Calculated properties

| crystal | space group | system | method | remark | result |
|---|---|---|---|---|---|
| m-ZrO2 | - | carbon–fluorine complex (C(O)–F(O)), q = -1, 4-fold and 3-fold coordinated O sites, host O–Zr bond lengths 2.15–2.27 Å and 2.05–2.16 Å, respectively | r2SCAN | such values missed their lab check, which had only other elements | initial-state ΔEB(Zr 3d), defective minus perfect crystal, for a single atom 1.8 Å from the defect centre (lower signed value of 2 site types there) -0.78 eV; initial-state Zr 3d core-level shift (CLS, binding-energy scale) from pristine bulk for one atom in the shell 1.8 Å from the defect center, higher in value of the shell's 2 site classes -0.66 eV; Zr 3d initial-state CLS (binding-energy scale, perfect-crystal reference) of one atom at a distance of 2.8 Å from the defect centre -0.74 eV; Zr 3d initial-state CLS (binding-energy scale, perfect-crystal reference) of one atom at a distance of 3.1 Å from the defect centre -0.79 eV; Zr 3d initial-state CLS (binding-energy scale, perfect-crystal reference) of one atom at a distance of 3.3 Å from the defect centre -0.03 eV |
| hafnium zirconium oxide (HfZrO4) | Pc, No. 7 | rhodium atom occupying a hafnium lattice site (Rh(Hf)), ferroelectric orthorhombic phase with alternating (001) planes of Hf and Zr, q = -3 | r2SCAN | such values missed their lab check, which had only other elements | Zr 3d initial-state CLS (binding-energy scale, perfect-crystal reference) of one atom at a distance of 4.4 Å from the defect centre -0.69 eV |